Simulation summary

## Au/Pd(100) (ε = −2%, T = 300 K, F = 0.1 ML/s)
VASP (PBE) results
terrace diffusion barrier E$_d$: 0.552 eV
migration barrier over a descending step: 0.488 eV
log10 of the island density in cm⁻²: 12.77
uncovered seed fraction at 1 ML: 7.49 %
atoms entering the seed layer via the exchange mechanism: 0.0 %